Computed values

a near-interface carbon interstitial in SiO2/4H-SiC(11-20) (6.4 Å into the 4H-SiC from interface 1, bonded to 1 C + 2 Si at charge +2, bonded to 1 C + 3 Si at charge -2) was studied in HSE (remark: one site in one model; this method missed its lab check), where its isotropic C-13 hyperfine coupling of the atom with the most spin (charge state -1) equals 31.6 MHz.
A Ga atom (with a share of the trapped electrons; neighbours O at 1.94, 1.95 and 2.05 Å; nearest metal Zn at 2.42 Å; 4.25 Å from the defect) at interstitial H (charge -1; as a hydroxyl; nearest metals Zn at 2.6 Å, Zn at 2.6 Å, Zn at 2.6 Å, Zn at 2.7 Å and Zn at 2.7 Å) in amorphous Ga-Zn oxide (Ga:Zn = 2:1) was studied in r²SCAN ΔSCF (remark: not checked against measurements; a learned potential made the glass; metals trap two of the electrons, and in HSE06 such forms are almost never as stable as charge +1; includes a lasting rearrangement of the glass; without the cell's charged background, about 0.2 eV higher per unit of positive charge), where its core-level Ga 2p binding-energy shift (relative to its element's mean in the defect-free film) equals -0.52 eV.
CH4 adsorbate on a clean NiAl(110) substrate (coverage 1.08 per nm², intact) was studied in r²SCAN+rVV10 (remark: this method missed its lab check), where its adsorption energy (negative if bound) equals -0.12 eV.
Within LAK on r²SCAN geometries, an O atom (neighbours Ga at 1.82 Å (which has 3 O), Ga at 1.93 Å (4 O), Zn at 2.11 Å (4 O); 1.92 Å from the defect) at an O vacancy (charge +1; the missing O was bonded to 3 Ga; nearest metals Ga at 1.7 Å, Ga at 1.8 Å, Ga at 1.9 Å, Zn at 3.5 Å and Zn at 3.5 Å) in amorphous phase of In-Ga-Zn-O with 1:3:2 cation stoichiometry (remark: not checked against measurements; a learned potential made the glass; this form is never the stable one in HSE06) is found to have an isotropic ¹⁷O hyperfine coupling of -61.2 MHz, a principal ¹⁷O hyperfine value (smallest in size) of -45.1 MHz, a principal ¹⁷O hyperfine value (middle in size) of -46.1 MHz and a principal ¹⁷O hyperfine value (largest in size) of -92.5 MHz.
the gas-phase ion-pair formation e⁻ + SiMeI2 → SiI2⁻ + CH3⁺ + e⁻ was studied in r²SCAN-D4//ωB97X-D3(BJ) (remark: not checked against measurements), where its thermochemical threshold energy at 0 K equals 10.41 eV.
Mo-substituted orthorhombic Pca2_1 Hf0.5Zr0.5O2 (Mo on 12.5% of cation sites) compensated by vacancies on 6.25% of cation sites (stress-free, one quasi-random Zr14Hf12Mo4O64 cell, single domain, axis 1 the long one and 3 along the polarization as counted from fluorite) was studied in r²SCAN+rVV10 (remark: not checked against measurements; uncertain, as one strain is very soft; functionals disagree widely), where its piezoelectric constant d33 equals -1.6 pm/V.
AlI4(ads) on Al3Ta(110) with Al termination was studied in r²SCAN+rVV10//rev-vdW-DF2 (remark: the same calculation in rev-vdW-DF2 missed its lab check; a bond is so stretched that an adsorbate may be little more than its pieces; some starts fell apart, so it may be short-lived), where its formation energy (against Al(s), HI(g) and H2(g)) equals -6.58 eV.
Within r²SCAN, interstitial F in TiN (Fm-3m) (most stable site, F next to 4 Ti and 4 N, F taken from F2 gas) (remark: not checked against measurements) is found to have a solution energy (without zero-point energy) of 2.33 eV and a solution energy (with zero-point energy) of 2.40 eV.
Within ωB97M-V//ωB97X-D3(BJ), gaseous Pb(OH)2 (name: dihydroxolead) is found to have a Pb 6p share of the extra electron's orbital in the relaxed anion of 90 %, a O 2p share of the extra electron's orbital in the relaxed anion of 6 % and a root-mean-square radius of the extra electron's orbital in the relaxed anion of 2.3 Å.
An O atom (neighbours Ga at 1.81 Å (which has 4 O), Zn at 1.86 Å (4 O), Zn at 2.03 Å (5 O)) in amorphous In-Ga-Zn oxide (In:Ga:Zn = 1:1:4) (defect-free, quenched sample 1, 1 eV broadening, energy scale calibrated to ZnO's measured peak) was studied in r²SCAN with a full core hole (remark: such values missed their lab check; a learned potential made the glass), where its onset of the O K-edge absorption (where the cross-section reaches 0.25 Mb) equals 532.21 eV, its centroid of the O K-edge absorption (over 528 to 548 eV) equals 538.66 eV, its peak energy of the O K-edge absorption (1st of 4 peaks) equals 535.6 eV, its peak energy of the O K-edge absorption (2nd of 4 peaks) equals 538.8 eV, its peak energy of the O K-edge absorption (3rd of 4 peaks) equals 541.5 eV and its peak energy of the O K-edge absorption (4th of 4 peaks) equals 545.3 eV.
Within r²SCAN, a Ga atom (neighbours O at 1.83, 1.83, 1.86 and 1.89 Å; nearest metal Zn at 2.92 Å; 4.07 Å from the defect) at interstitial H (charge 0; as H on metal; nearest metals Zn at 1.8 Å, Zn at 2.7 Å, Ga at 3.0 Å, Ga at 3.3 Å and Ga at 3.3 Å) in amorphous InGaZnO4 (a-InGaZnO4) (remark: a learned potential made the glass; this method's Ga and In couplings were 30 to 70% too small in two measured radicals; the isotropic part lacks core polarization; this form is never the stable one in HSE06) is found to have an isotropic ⁶⁹Ga hyperfine coupling of 5.8 MHz, a principal ⁶⁹Ga hyperfine value (smallest in size) of 1.5 MHz, a principal ⁶⁹Ga hyperfine value (middle in size) of 2.6 MHz and a principal ⁶⁹Ga hyperfine value (largest in size) of 13.4 MHz.
gaseous TiCp(NMe2)3⁻ (doublet, anion of: (cyclopentadienyl)tris(dimethylamido)titanium) was studied in ωB97X-D3(BJ), where its smallest N-Ti-N angle equals 98 degrees and its largest N-Ti-N angle equals 110 degrees.
Slip by 1/3[1-100] on the (0001) plane in aluminium nitride (AlN) (P6_3mc) (in the glide set, with 10×10²⁰ free holes per cm³) was studied in r²SCAN, where its slip vector length equals 1.794 Å.
Within BEEF-vdW on rescaled rev-vdW-DF2 geometries, the Ta_Ni substitutional defect 0.7 Å beneath the Ni-terminated (100) surface of δ-Ni2Si (axes b < a < c) (remark: the same calculation in rev-vdW-DF2 missed its lab check on pure metals; the clean slab may be magnetic; a host atom moved far off its site) is found to have a substitution energy (Ta taken from solid Ta, Ni returned to ferromagnetic solid Ni) of 1.54 eV.
HCOOH on Mo(110) was studied in RPBE//rev-vdW-DF2 (remark: the same calculation in rev-vdW-DF2 missed its lab check), where its adsorption energy (negative if bound) equals -0.67 eV and its formation energy (against H2O(g), CH4(g) and H2(g)) equals 1.46 eV.
The reaction Zn-O + H2O → Zn-OH + H-O of one molecule with one Zn-O bond in amorphous Zn2SiO4 (at one 1.88 Å bond picked for a low transition state, with the attacked Zn bonded to 5 O, and the leaving O to 1 Si and 1 Zn at an angle of 145° to the bond, in the product) was studied in r²SCAN+rVV10 (remark: a learned potential made the glass; other bonds change too; the molecule falls apart with no barrier), where its Bader charge of the attacked Zn equals 1.33 e, its Bader charge of the leaving O equals -1.49 e, its Bader charge of the molecule's O equals -1.26 e and its Bader charge of the transferred H equals 0.68 e.
The ligand transfer F* + Al(CH3)3 → CH3* + AlF(CH3)2, which hands CH3 to a top Al atom (originally bonded to 5 F) on five-coordinate site of α-AlF3(01-12) (1.92 nm² cell) was studied in r²SCAN+rVV10, where its length of the new C-Al bond in the product equals 1.96 Å.
The etch step *RuO3 + *O → RuO4(g) (the Ru is an adatom, and takes O from the terrace) on Ru(0001) at a terrace loading of 1.0 O/nm² (1.01 nm² cell) was studied in r²SCAN+rVV10 (remark: not checked against measurements), where its reaction energy (to the separated products) equals 6.23 eV, its reaction energy (to the adsorbed products, before desorption) equals 0.88 eV and its desorption energy of the gaseous product equals 5.35 eV.
Within rev-vdW-DF2, the band of the O-C stretch of CH3 bonded to O (mixed with the rock of CH3 bonded to O; the higher in wavenumber of 2 such; one mode per cell) at the reacting site after the step O-H* + Hf(OMe)4 → O-Hf(OMe)3* + MeOH on hydroxylated α-Al2O3(0001), with 15.3 bridging OH per nm² (1.4 nm² cell) (remark: such values missed their lab check in r2SCAN+rVV10; the product may have lower forms) is found to have a harmonic wavenumber of 1159 cm-1.
An O atom (bonded to 4 In; 3.69 Å from the defect) at an O vacancy holding two H (charge +2; as one H on metal and a hydroxyl; the missing O was bonded to 3 In and 1 Zn; nearest metals Zn at 1.9 Å, In at 2.2 Å, In at 2.2 Å, In at 2.7 Å and Zn at 3.3 Å) in amorphous In-Zn-O with In:Zn = 1:1 was studied in r²SCAN (remark: such values missed their lab check; a learned potential made the glass; the structure isn't a minimum in HSE06), where its quadrupole coupling C_Q of ¹⁷O equals 6.26 MHz and its field-gradient asymmetry η equals 0.48.
the gas-phase dissociative ionization e⁻ + Me2O → OCH3 + CH3⁺ + 2 e⁻ (parent molecule: dimethyl ether) was studied in PBE0-D3(BJ)//ωB97X-D3(BJ), where its thermochemical threshold energy at 0 K equals 13.35 eV.
A free-standing 0.4 nm thick (001) film of Mo2N (I41/amd) (6 atomic layers) was studied in PBEsol + non-self-consistent spin-orbit coupling on rescaled r²SCAN geometries, where its density of states at the Fermi level equals 0.712 states/(eV atom).
Within LAK on r²SCAN geometries, an O atom (bonded to 3 In; 3.24 Å from the defect) at an O vacancy holding one H (charge +1; as H on metal; the missing O was bonded to 2 In and 2 Zn; nearest metals Zn at 1.9 Å, In at 2.1 Å, In at 2.9 Å, Zn at 3.1 Å and Ga at 3.1 Å) in amorphous phase of In-Ga-Zn-O with 3:1:2 cation stoichiometry (remark: such values missed their lab check; a learned potential made the glass) is found to have a quadrupole coupling C_Q of ¹⁷O of 3.74 MHz.
The reaction SiHCl3(g) → SiHCl2* + Cl* (dissociative adsorption) at the two atoms of one dimer (bare Si and bare Si) on H-precovered Si(001)-(2×1), reaction site excepted, with one C atom in the subsurface directly under the site (2.36 nm² cell) was studied in HSE06-D3(BJ)//r²SCAN+rVV10 (remark: r2SCAN+rVV10 missed its lab check on barriers), where its activation barrier (from the adsorbed state) equals 0.09 eV, its transition-state energy (relative to the separated reactants) equals -0.50 eV, its reverse barrier equals 2.37 eV and its overall barrier (largest rise from any state to a later one) equals 0.09 eV.
Within PBEsol ΔSCF on r²SCAN geometries, the (N_O–Na_i) defect complex in alpha-quartz silicon(IV) oxide (P3_221) (charge 0, atom: N with 2 Si at 1.63 Å and 1 Na at 2.32 Å, part of the defect) (remark: such values missed their lab check) is found to have a core-level N 1s binding-energy shift (relative to N on O's site at charge -1) of 1.27 eV.
Within HSE06-D3//r²SCAN+rVV10, SiMe3Cl adsorbed on bare hexagonal La2O3(0001) (coverage 0.83 per nm², intact) (remark: not checked against measurements; at best metastable, as a reacted form is lower in r2SCAN+rVV10) is found to have an adsorption energy (negative if bound) of -0.79 eV.
Within HSE, interstitial hydrogen near the Si4O5N2/Si(001) heterointerface (0.9 Å into the Si from interface 2, bonded to 1 N at charge +1, bonded to 1 Si at charge -1, Fermi level at the VBM of Si, against H2 molecules) (remark: one site in one model; its depth differs with its charge; not checked against measurements) is found to have a formation energy (charge -1) of 2.08 eV.
Within rev-vdW-DF2 with HSE06 band edges, Ta_Y in rhombohedral yttrium oxide fluoride (R-3m) (with the pure elements as reservoirs) (remark: not checked against measurements) is found to have a formation energy with Fermi level in mid gap of 3.28 eV and a most stable charge with Fermi level in mid gap of 2 e.
Within optB88-vdW//rev-vdW-DF2, (CH3)3CNH(ads) on Mo5Si3(110) with Si termination (remark: the same calculation in rev-vdW-DF2 missed its lab check) is found to have a formation energy (against CH4(g), NH3(g) and H2(g)) of 1.13 eV.
one F atom replacing one O atom in amorphous In-Ga-Zn oxide (In:Ga:Zn atomic ratio 2:1:2) (at an O site originally bonded to Zn at 2.03 Å, Zn at 2.08 Å, In at 2.11 Å, In at 2.25 Å, Fermi level at the conduction band minimum, against ½F2 and ½O2) was studied in r²SCAN (remark: a learned potential made the glass; not checked against measurements; one site in one model; includes a lasting rearrangement of the glass), where its formation energy (charge +1) equals -1.48 eV.
A Zn atom (bonded to 4 O at 1.93 to 2.11 Å) (the lower in coupling of 2 such) in amorphous In-Ga-Zn oxide (In:Ga:Zn = 1:1:2) (defect-free, quenched sample 2) was studied in r²SCAN with semicore states (remark: such values missed their lab check; a learned potential made the glass), where its quadrupole coupling C_Q of ⁶⁷Zn equals -25.2 MHz.
Within optB88-vdW//rev-vdW-DF2, the reaction SiH2Cl* → SiHCl* + H* on Si-terminated CoSi2(111) (remark: not checked against measurements) is found to have a reaction energy (each species adsorbed separately) of -0.22 eV.